DFT results

bond scission of adsorbed Rh(C<sub>2</sub>H<sub>5</sub>)(PF<sub>3</sub>)<sub>2</sub> that gives Rh(C<sub>2</sub>H<sub>4</sub>)(PF<sub>3</sub>)<sub>2</sub>* and H* on rhodium (111) by harmonic transition-state theory on rev-vdW-DF2 (remark: this method missed its lab check on barriers) → log10 of the forward rate coefficient in s⁻¹ at 200 °C 7.3, log10 of the forward rate coefficient in s⁻¹ at 300 °C 8.2, log10 of the forward rate coefficient in s⁻¹ at 400 °C 8.8, lg(k<sub>rev</sub>/s⁻¹) at 300 °C, site-normalised, unit coverages 5.6
the reaction Ti(HCl)(NH2)Cl* → Ti(NH2)Cl* + HCl* on N/Ti-terminated TiN(100) by harmonic transition-state theory on rev-vdW-DF2 (remark: this method missed its lab check on barriers; freeing the products takes more than this barrier; a reactant or product has no intact minimum; further bonds break past the saddle) → log10 of the forward rate coefficient in s⁻¹ at 200 °C 12.2, log10 of the forward rate coefficient in s⁻¹ at 300 °C 12.3, log10 of the forward rate coefficient in s⁻¹ at 400 °C 12.3
cleavage of hydrogen from surface-bound CH<sub>2</sub>, with CH and H both staying adsorbed, on Al<sub>3</sub>Ta(110) terminated by aluminum by harmonic transition-state theory on RPBE//rev-vdW-DF2 → log10 of the forward rate coefficient in s⁻¹ at 200 °C 3.0, log10 of the forward rate coefficient in s⁻¹ at 300 °C 4.8, log10 of the forward rate coefficient in s⁻¹ at 400 °C 6.1, lg(k<sub>rev</sub>/s⁻¹) at 300 °C, site-normalised, unit coverages 10.8
surface step CHC(O)CHCC(C)CC* + O* → CCC(C)CCHC(C)O* + OH* on the (10-11) face of ruthenium by harmonic transition-state theory on RPBE//rev-vdW-DF2 → log10(k<sub>f</sub>/s⁻¹) at 200 °C, per site at unit coverages -3.6, log10(k<sub>f</sub>/s⁻¹) at 300 °C, per site at unit coverages -0.7, log10(k<sub>f</sub>/s⁻¹) at 400 °C, per site at unit coverages 1.4, lg(k<sub>rev</sub>/s⁻¹) at 300 °C, site-normalised, unit coverages -1.0
scission of surface-bound Hf(HBr)(NH<sub>2</sub>)Br into surface-bound Hf(NH<sub>2</sub>)Br and HBr on the Hf/N termination of HfN(100) by harmonic transition-state theory on r²SCAN+rVV10//rev-vdW-DF2 (remark: the same calculation in rev-vdW-DF2 missed its lab check on barriers; the program warned about an electronic state; freeing the products takes more than this barrier; only an estimate, as no saddle converged; a reactant or product has no intact minimum) → log10 of the forward rate coefficient in s⁻¹ at 200 °C 11.0, log10 of the forward rate coefficient in s⁻¹ at 300 °C 11.3, log10 of the forward rate coefficient in s⁻¹ at 400 °C 11.5
the reaction NH3* + Cl* → NH2* + HCl* on Si-terminated PtSi(011) (axes b < a < c) by harmonic transition-state theory on optB88-vdW//rev-vdW-DF2 (remark: the same calculation in rev-vdW-DF2 missed its lab check on barriers) → log10(k<sub>f</sub>/s⁻¹) at 200 °C, per site at unit coverages 2.1, log10(k<sub>f</sub>/s⁻¹) at 300 °C, per site at unit coverages 4.3, log10(k<sub>f</sub>/s⁻¹) at 400 °C, per site at unit coverages 5.8, lg(k<sub>rev</sub>/s⁻¹) at 300 °C, site-normalised, unit coverages 12.3
the reaction MoO2(acac)2* → MoO2(acac)* + acac* on Mo(111), acac: acetylacetonate by harmonic transition-state theory on RPBE//rev-vdW-DF2 (remark: no saddle, as the path falls straight to the products) → log10 of the forward rate coefficient in s⁻¹ at 200 °C 11.9, log10 of the forward rate coefficient in s⁻¹ at 300 °C 12.0, log10 of the forward rate coefficient in s⁻¹ at 400 °C 12.2, lg(k<sub>rev</sub>/s⁻¹) at 300 °C, site-normalised, unit coverages 2.9, log10 of the reaction probability per incident gas molecule at 300 °C 0.0
formation of MoNCl* and HCl* from Mo(HCl)NCl* on the Mo/N-terminated (001) facet of β-phase Mo<sub>2</sub>N by harmonic transition-state theory on r²SCAN+rVV10//rev-vdW-DF2 (remark: the same calculation in rev-vdW-DF2 missed its lab check on barriers) → log10 of the forward rate coefficient in s⁻¹ at 200 °C 8.6, log10 of the forward rate coefficient in s⁻¹ at 300 °C 9.2, log10 of the forward rate coefficient in s⁻¹ at 400 °C 9.7, lg(k<sub>rev</sub>/s⁻¹) at 300 °C, site-normalised, unit coverages 7.5
the reaction SiH4* + Br* → SiH3* + HBr* on Si-terminated NbSi2(10-12) by harmonic transition-state theory on optB88-vdW//rev-vdW-DF2 (remark: the same calculation in rev-vdW-DF2 missed its lab check on barriers; the surface itself rearranges; a lower path, on which other bonds change too, may exist; only an estimate, as no saddle converged) → log10(k<sub>f</sub>/s⁻¹) at 200 °C, per site at unit coverages -4.8, log10(k<sub>f</sub>/s⁻¹) at 300 °C, per site at unit coverages -1.6, log10(k<sub>f</sub>/s⁻¹) at 400 °C, per site at unit coverages 0.7, lg(k<sub>rev</sub>/s⁻¹) at 300 °C, site-normalised, unit coverages 6.9
reaction Ir(CH2CHCHCH2)(Cp)* → Ir(Cp)* + CH2CHCHCH2* on Ir(211) by harmonic transition-state theory on rev-vdW-DF2 (remark: this method missed its lab check on barriers) → log10 of the forward rate coefficient in s⁻¹ at 200 °C 11.8, log10 of the forward rate coefficient in s⁻¹ at 300 °C 12.1, log10 of the forward rate coefficient in s⁻¹ at 400 °C 12.3, lg(k<sub>rev</sub>/s⁻¹) at 300 °C, site-normalised, unit coverages -4.6, log10 of the reaction probability per incident gas molecule at 300 °C 0.0
conversion of Al(CH<sub>3</sub>CH(CH<sub>2</sub>)CH<sub>3</sub>)F<sub>2</sub>(ad) to Al(CH<sub>3</sub>CH(CH<sub>2</sub>)CH<sub>3</sub>)F(ad) + F(ad) on the mixed Al/Rh termination of RhAl(110) by harmonic transition-state theory on r²SCAN+rVV10//rev-vdW-DF2 (remark: the same calculation in rev-vdW-DF2 missed its lab check on barriers) → log10 of the forward rate coefficient in s⁻¹ at 200 °C 6.0, log10 of the forward rate coefficient in s⁻¹ at 300 °C 7.3, log10 of the forward rate coefficient in s⁻¹ at 400 °C 8.2, lg(k<sub>rev</sub>/s⁻¹) at 300 °C, site-normalised, unit coverages 12.1, log10 of the reaction probability per incident gas molecule at 300 °C 0.0
the reaction CF2O* → CF2* + O* on W(110) by harmonic transition-state theory on optB88-vdW//rev-vdW-DF2 (remark: the same calculation in rev-vdW-DF2 missed its lab check on barriers) → log10 of the forward rate coefficient in s⁻¹ at 200 °C 12.7, log10 of the forward rate coefficient in s⁻¹ at 300 °C 12.8, log10 of the forward rate coefficient in s⁻¹ at 400 °C 12.8, lg(k<sub>rev</sub>/s⁻¹) at 300 °C, site-normalised, unit coverages 1.6, log10 of the reaction probability per incident gas molecule at 300 °C 0.0
reaction of adsorbed MoH<sub>2</sub> with adsorbed H to form adsorbed MoH and adsorbed H<sub>2</sub> on the Si-terminated (112) surface of MoSi<sub>2</sub> in the tetragonal structure by harmonic transition-state theory on r²SCAN+rVV10//rev-vdW-DF2 (remark: the same calculation in rev-vdW-DF2 missed its lab check on barriers; probably too high; only an estimate, as no saddle converged) → log10(k<sub>f</sub>/s⁻¹) at 200 °C, per site at unit coverages 3.7, log10(k<sub>f</sub>/s⁻¹) at 300 °C, per site at unit coverages 6.0, log10(k<sub>f</sub>/s⁻¹) at 400 °C, per site at unit coverages 7.5, lg(k<sub>rev</sub>/s⁻¹) at 300 °C, site-normalised, unit coverages 12.4
the reaction MoCl5* → MoCl4* + Cl* on Si-terminated Mo5Si3(110) by harmonic transition-state theory on RPBE//rev-vdW-DF2 (remark: it probably has a faster way to split) → log10 of the forward rate coefficient in s⁻¹ at 200 °C 12.1, log10 of the forward rate coefficient in s⁻¹ at 300 °C 12.2, log10 of the forward rate coefficient in s⁻¹ at 400 °C 12.3, log10 of the reaction probability per incident gas molecule at 300 °C 0.0
*WO<sub>2</sub>I<sub>2</sub> → *WO<sub>2</sub>I + *I on t-WSi<sub>2</sub>(112) (tetragonal phase, Si-terminated) by harmonic transition-state theory on RPBE//rev-vdW-DF2 (remark: the surface itself rearranges; the saddle is mainly another motion than the bond's breaking) → log10 of the forward rate coefficient in s⁻¹ at 200 °C 9.4, log10 of the forward rate coefficient in s⁻¹ at 300 °C 9.9, log10 of the forward rate coefficient in s⁻¹ at 400 °C 10.3
surface step SiClI<sub>2</sub>(ads) → SiClI(ads) + I(ads) on CsCl-structured RuSi(110) with mixed Ru/Si termination by harmonic transition-state theory on RPBE//rev-vdW-DF2 → log10 of the forward rate coefficient in s⁻¹ at 200 °C 7.7, log10 of the forward rate coefficient in s⁻¹ at 300 °C 8.5, log10 of the forward rate coefficient in s⁻¹ at 400 °C 9.1, lg(k<sub>rev</sub>/s⁻¹) at 300 °C, site-normalised, unit coverages 7.9
the reaction Al(CH3)2Cl* → Al(CH3)Cl* + CH3* on Al-terminated θ-CuAl2(001) precovered with 21.9 Cu per nm², 1.46 nm² cell by harmonic transition-state theory on optB88-vdW//rev-vdW-DF2 (remark: the same calculation in rev-vdW-DF2 missed its lab check on clean surfaces' barriers; the surface itself rearranges; the layer rearranges into a lower form than its reference; an adsorbed state may be short-lived; it may split as it lands; the layer has a lower arrangement that the search missed; the barrier may be too high, as the path starts above the reactants' lowest state; counts from the reactant's rearranged layer; the top may be too high, as its layer is in a higher form than the reactant's; the layer is metastable; may be too fast, as any rise to the separated fragments isn't counted) → log10 of the forward rate coefficient in s⁻¹ at 200 °C 4.3, log10 of the forward rate coefficient in s⁻¹ at 300 °C 5.9, log10 of the forward rate coefficient in s⁻¹ at 400 °C 7.0
reaction Al(C2H5)2* + TiCpCl3* → Al(C2H5)2Cl* + TiCpCl2* on Al-terminated Al3Ti(110) by harmonic transition-state theory on RPBE//rev-vdW-DF2 (remark: a lower minimum lies just before the saddle) → log10(k<sub>f</sub>/s⁻¹) at 200 °C, per site at unit coverages 5.7, log10(k<sub>f</sub>/s⁻¹) at 300 °C, per site at unit coverages 6.6, log10(k<sub>f</sub>/s⁻¹) at 400 °C, per site at unit coverages 7.2
the reaction SiHOH* → OH* + SiH* on Si-terminated Mo3Si(110) by harmonic transition-state theory on rev-vdW-DF2 (remark: this method missed its lab check on barriers) → log10 of the forward rate coefficient in s⁻¹ at 200 °C 7.5, log10 of the forward rate coefficient in s⁻¹ at 300 °C 8.4, log10 of the forward rate coefficient in s⁻¹ at 400 °C 9.0, lg(k<sub>rev</sub>/s⁻¹) at 300 °C, site-normalised, unit coverages 10.1
the reaction Ti(N(CH3)2)2* → Ti(N(CH3)2)* + N(CH3)2* on Al-terminated γ-TiAl(110) by harmonic transition-state theory on RPBE//rev-vdW-DF2 (remark: may include the slab's own magnetism) → log10 of the forward rate coefficient in s⁻¹ at 200 °C 0.3, log10 of the forward rate coefficient in s⁻¹ at 300 °C 2.5, log10 of the forward rate coefficient in s⁻¹ at 400 °C 4.0, lg(k<sub>rev</sub>/s⁻¹) at 300 °C, site-normalised, unit coverages 9.1
the reaction SiI2N(C(CH3)(NCH3))(CH3)* → Me-amd* + SiI2* on Ni/Si-terminated NiSi(111), Me-amd: N,N'-dimethylacetamidinate by harmonic transition-state theory on rev-vdW-DF2 (remark: this method missed its lab check on barriers; only an estimate, as no saddle converged) → log10 of the forward rate coefficient in s⁻¹ at 200 °C 7.8, log10 of the forward rate coefficient in s⁻¹ at 300 °C 8.7, log10 of the forward rate coefficient in s⁻¹ at 400 °C 9.3
reaction Ti(cyclo[CCHCHCHCHCH])* → Ti* + cyclo[CCHCHCHCHCH]* on Si-terminated C49-TiSi2(021) (axes a < c < b) by harmonic transition-state theory on RPBE//rev-vdW-DF2 → log10 of the forward rate coefficient in s⁻¹ at 200 °C -8.5, log10 of the forward rate coefficient in s⁻¹ at 300 °C -4.7, log10 of the forward rate coefficient in s⁻¹ at 400 °C -2.0, lg(k<sub>rev</sub>/s⁻¹) at 300 °C, site-normalised, unit coverages 0.9
the reaction Al(CH3)2Cl2* → Al(CH3)2Cl* + Cl* on Al/Ni-terminated NiAl(110) by harmonic transition-state theory on RPBE//rev-vdW-DF2 → log10 of the forward rate coefficient in s⁻¹ at 200 °C 7.6, log10 of the forward rate coefficient in s⁻¹ at 300 °C 8.5, log10 of the forward rate coefficient in s⁻¹ at 400 °C 9.1, lg(k<sub>rev</sub>/s⁻¹) at 300 °C, site-normalised, unit coverages 10.9
bond scission of adsorbed HCO that gives CH* and O* on cobalt (0001) by harmonic transition-state theory on r²SCAN+rVV10//rev-vdW-DF2 (remark: the same calculation in rev-vdW-DF2 missed its lab check on barriers) → log10 of the forward rate coefficient in s⁻¹ at 200 °C 5.2, log10 of the forward rate coefficient in s⁻¹ at 300 °C 6.5, log10 of the forward rate coefficient in s⁻¹ at 400 °C 7.5, lg(k<sub>rev</sub>/s⁻¹) at 300 °C, site-normalised, unit coverages 1.3